Calculated properties

formula  space group  method  formation energy from the elements [eV atom⁻¹]
monoclinic AuSbTe  #14  r2SCAN+rVV10  -0.08